Simulation summary

formula	space group	system	functional	result	lab value
lithium phosphate (Li3PO4)	No. 121	-	AM05	lowest zone-centre optic mode frequency (negative when imaginary) 230.7 cm⁻¹	-
SrCaCd2	Fm-3m	on the lattice of SrCaAg2	PET-MAD-S 1.6 (machine-learned potential)	lowest zone-centre optic mode frequency (negative when imaginary) 75.35 cm⁻¹	-
MoPt2	No. 71	-	MEAM (force field)	lowest zone-centre optic mode frequency (negative when imaginary) 84.15 cm⁻¹	-
Ta3PtB4	No. 47	-	DFT (PBEsol)	lowest zone-centre optic mode frequency (negative when imaginary) 93.50 cm⁻¹	-
WRu3O8	Immm	-	DFT (PBEsol)	lowest zone-centre optic mode frequency (negative when imaginary) -222.6 cm⁻¹	-
Sr2CN2F2	No. 164	+1% uniaxial strain along [1-100], other dimensions held	optPBE-vdW	lowest zone-centre optic mode frequency (negative when imaginary) 67.21 cm⁻¹	-
rhombohedral lanthanum gallate	No. 167	-	DFT (r2SCAN)	lowest zone-centre optic mode frequency (negative when imaginary) 36.03 cm⁻¹; direction-averaged optical dielectric constant 4.647; direction-averaged n(0) 2.156; linear birefringence (e-ray index minus o-ray index) -0.052	-
SrCaZrPbO6	R3	+1.6% uniaxial strain along [1-100], other dimensions held	DFT (PBEsol)	lowest zone-centre optic mode frequency (negative when imaginary) 102.9 cm⁻¹; direction-averaged optical dielectric constant 5.144; direction-averaged n(0) 2.268	-
MgSnSe2	R-3m	at 2 GPa	DFT (PBEsol)	lowest zone-centre optic mode frequency (negative when imaginary) 61.69 cm⁻¹	-
CrMo2Co6Zn3	Cmmm	-	DFT (PBEsol)	lowest zone-centre optic mode frequency (negative when imaginary) 125.3 cm⁻¹	-
GaPSiS	P3m1	-	PBEsol+D3(BJ)	lowest zone-centre optic mode frequency (negative when imaginary) 85.29 cm⁻¹	-
Rh2ZnAl	No. 225	-	SOGGA11	lowest zone-centre optic mode frequency (negative when imaginary) 179.8 cm⁻¹	-
B35 iron germanide	-	-1.5% biaxial strain in the (10-10) plane	MACE-MPA-0 (machine-learned potential)	lowest zone-centre optic mode frequency (negative when imaginary) 126.0 cm⁻¹	-
RuGe2	No. 12	at 10 GPa	DFT (r2SCAN)	lowest zone-centre optic mode frequency (negative when imaginary) 135.7 cm⁻¹	-
YP2	No. 191	-	DFT-LDA	lowest zone-centre optic mode frequency (negative when imaginary) 116.3 cm⁻¹	-
NbVW2	No. 123	-	optPBE-vdW	lowest zone-centre optic mode frequency (negative when imaginary) 105.5 cm⁻¹	-
Ca2Zn2SiGe	P-6m2	-	DFT-LDA	lowest zone-centre optic mode frequency (negative when imaginary) 50.76 cm⁻¹	-
TiNbVBi	No. 139	+0.5% biaxial strain in the (100) plane	DFT (PBEsol)	lowest zone-centre optic mode frequency (negative when imaginary) 72.58 cm⁻¹	-
Hf3Ti2In	No. 65	at 6 GPa	PET-MAD-S 1.6 (machine-learned potential)	lowest zone-centre optic mode frequency (negative when imaginary) 107.0 cm⁻¹	-
In2SeI4	No. 139	-	optB88-vdW	lowest zone-centre optic mode frequency (negative when imaginary) 15.65 cm⁻¹	-
AgSn2	No. 225	-	HSEsol	lowest zone-centre optic mode frequency (negative when imaginary) 94.45 cm⁻¹	-
CsScTe2	No. 194	-	HSEsol	lowest zone-centre optic mode frequency (negative when imaginary) 32.35 cm⁻¹	-
MgCdZn2O4	No. 65	+0.75% shear strain between [010] and [001]	N12	lowest zone-centre optic mode frequency (negative when imaginary) -50.84 cm⁻¹	-
ZnCdHg2SeTe3	No. 25	-	PBEsol+D3	lowest zone-centre optic mode frequency (negative when imaginary) 16.43 cm⁻¹	-
Cd4Zn3Te7	No. 160	-	PET-OMat-S (machine-learned potential)	lowest zone-centre optic mode frequency (negative when imaginary) 18.03 cm⁻¹; average lattice thermal conductivity at 300 K 3.377 W m⁻¹ K⁻¹; phonon thermal conductivity κ_ph in the plane normal to c at 300 K 3.482 W m⁻¹ K⁻¹; c-axis phonon thermal conductivity κ_ph at T = 300 K 3.165 W m⁻¹ K⁻¹; mean phonon thermal conductivity κ_ph at 300 K, excluding phonon-isotope scattering 3.425 W m⁻¹ K⁻¹	-
strontium orthosilicate (Sr2SiO4)	No. 70	-	PET-MAD-S 1.6 (machine-learned potential)	lowest zone-centre optic mode frequency (negative when imaginary) 66.96 cm⁻¹; average lattice thermal conductivity at 300 K 4.610 W m⁻¹ K⁻¹; mean phonon thermal conductivity κ_ph at 300 K, excluding phonon-isotope scattering 4.635 W m⁻¹ K⁻¹	-
La3CoSn	No. 221	-0.8% biaxial strain in the (111) plane	hybrid DFT (HSE06)	lowest zone-centre optic mode frequency (negative when imaginary) 68.87 cm⁻¹	-
AgAlS2	P-4m2	at 1.5 GPa	DFT (r2SCAN)	lowest zone-centre optic mode frequency (negative when imaginary) 63.40 cm⁻¹; direction-averaged optical dielectric constant 5.300; direction-averaged n(0) 2.302; linear birefringence (e-ray index minus o-ray index) 0.140	AgAlS2 (chalcopyrite, I-42d) at ambient pressure: refractive index = 2.3
Sr2NiGe	No. 160	-	DFT (PBEsol)	lowest zone-centre optic mode frequency (negative when imaginary) 76.55 cm⁻¹; phonon contribution to the basal-plane electrical resistivity at 300 K 37.13 μΩ-cm; phonon-induced electrical resistivity in the c direction at 300 K 329.4 μΩ-cm; electron-phonon coupling strength λ 0.391; electron mean free path λ (300 K) 7.732 nm	-
LuSi	Cmcm	on the lattice of HfSi	DFT (PBEsol)	lowest zone-centre optic mode frequency (negative when imaginary) 129.4 cm⁻¹	-
MnSi4	No. 229	-	DFT-LDA	lowest zone-centre optic mode frequency (negative when imaginary) -105.7 cm⁻¹	-
MgZn3O4	P-4m2	-	DFT (PBEsol)	lowest zone-centre optic mode frequency (negative when imaginary) 99.74 cm⁻¹; average lattice thermal conductivity at 300 K 31.60 W m⁻¹ K⁻¹; phonon thermal conductivity κ_ph in the plane normal to c at 300 K 34.39 W m⁻¹ K⁻¹; c-axis phonon thermal conductivity κ_ph at T = 300 K 26.03 W m⁻¹ K⁻¹; mean phonon thermal conductivity κ_ph at 300 K, excluding phonon-isotope scattering 34.06 W m⁻¹ K⁻¹	-